Simulation summary

r2SCAN+U run on Ni2TiO5 in #2 finished: density = 4.75 g/cm3
r²SCAN run on tetragonal barium carbide finished: density = 3.86 g/cm3, energy above the convex hull of competing phases = 51 meV atom⁻¹, cohesive energy = 5.84 eV/atom; vs experimental value: density = 3.895 g/cm³ (tetragonal, X-ray)
r2SCAN+rVV10 run on NiZrSe5 in #11 finished: density = 5.76 g/cm3, energy above the convex hull of competing phases = 31 meV atom⁻¹, cohesive energy = 4.31 eV/atom, total density of states (TDOS) at E_F = 0.18 per eV per atom
r2SCAN+rVV10 run on BiInTe in P21/m, no spin finished: density = 6.44 g/cm3, cohesive energy = 2.81 eV/atom
r²SCAN run on ordered Ga0.625Al0.375As in #81 finished: density = 4.68 g/cm3, energy above the convex hull of competing phases = 3 meV atom⁻¹, cohesive energy = 3.51 eV/atom
r2SCAN+rVV10 run on anhydrous carnotite (KUVO6) finished: density = 5.10 g/cm3, energy above the convex hull of competing phases = -46 meV atom⁻¹, cohesive energy = 6.15 eV/atom
r2SCAN+U run on Li3CuMn8O16 in #25 finished: density = 4.54 g/cm3, energy above the convex hull of competing phases = 12 meV atom⁻¹
r²SCAN run on Zn3Ge3N4 in P2 finished: density = 5.97 g/cm3, cohesive energy = 3.72 eV/atom, total density of states (TDOS) at E_F = 0.041 per eV per atom